Calculated properties

- C (Fd3̄m, cubic), Fᵢ, q = -1, defect density 1×10²⁰ cm⁻³, RTA at 300 K, without phonon-carrier scattering: HSE06 (partly with r2SCAN force constants) + T-matrix and Boltzmann transport (remark: the same calculation in r2SCAN missed its lab check on dopants that give free carriers; may not be converged in the phonon mesh; from a small supercell, whose images affect the defect strongly; rough, as an atom is too loosely held to be harmonic) frequency up to which the spectral thermal conductivity integrates to 50% of κ_lat 9.5 THz, phonon mean-free-path threshold below which 50% of heat conduction occurs 700 nm